compound & system & theory & remark & activation barrier from the adsorbed reactant [eV] & energy of the transition state relative to the gas-phase reactant [eV] \\
\hline
the reaction Si2H6* → 2 SiH3* on Ru(0001) precovered with 11.8 Si per nm² & 1.02 nm² cell & r2SCAN+rVV10//rev-vdW-DF2 & the same calculation in rev-vdW-DF2 missed its lab check on clean surfaces' barriers; the layer has a lower arrangement that the search missed; a lower path, on which other bonds change too, may exist & 0.63 & 0.24 \\
Al(CH3)Br2* fragmentation step giving AlBr2* + CH3* on an Mo(111) slab & - & rev-vdW-DF2 & this method missed its lab check & 0.54 & -3.19 \\